Simulation summary

crystal; space group; method; average electron effective mass [m0]
ZrSnF6; Cmme, orthorhombic; r²SCAN+rVV10, without spin-orbit coupling, over all directions; 2.42
Zn3BeS4; R3m, rhombohedral; r2SCAN; 0.24
LuScO3; P63cm; r²SCAN, without spin-orbit coupling, over all directions; 0.98
TlBr2; Pnna, orthorhombic; r2SCAN; 1.01
AgCd2InSe4; I-42m, tetragonal; HSE06 with spin-orbit coupling where it matters, over all directions; 0.11